crystal & symmetry & theory & remark & magnetization M [Bohr magnetons per atom] \\
\hline
KY2BiAl2Ti2O12 & P1 & MS2 & - & 0.00 \\
CdCuO₂ & P4/mmm & r²SCAN+U & - & 0.00 \\
Cu2Ge2HI3 & P3m1 & HSE06+D3 & - & 0.00 \\
ZnCuF₄ & C2/m & r²SCAN+U & - & 0.00 \\
W₂Si₃O₁₂ & R3̄c & r²SCAN & - & 0.00 \\
Na5C8S2 & Imm2 & r²SCAN & - & 0.00 \\
spinel Ga₂CoO₄ & - & r²SCAN & - & 0.00 \\
TiV2B2N & Pmmn & r²SCAN & - & 0.00 \\
BaPbHf₂B₄O₁₂ & R32 & r²SCAN & - & 0.00 \\
Co₂ScB₂ & I4/mmm & r²SCAN & - & 0.00 \\
NdLiO₂ & P2₁/c & r²SCAN & 4f moments left out & 0.00 \\
ordered AlTe₀.₅Se₀.₅ & R3m & r²SCAN+rVV10 & - & 0.00 \\
UNiBa₂O₆ & Fm3̄m & r²SCAN+U & the magnetic order is undecided & 0.20 \\
CdNaSb & P4̄3m & r²SCAN & - & 0.00 \\
InPtZrLi & F4̄3m & r²SCAN+rVV10 & - & 0.00 \\
Ga₂RuLi₄ & R3̄m & r²SCAN & - & 0.00 \\